Simulation summary

tetragonal indium(III) arsenide (P4/nmm, tetragonal), (001) surface plane; r2SCAN+rVV10; surface energy γ: 0.32 J/m² [observed: InAs (F-43m): surface energy 0.43 J/m² (single crystal, (110) face, indentation)]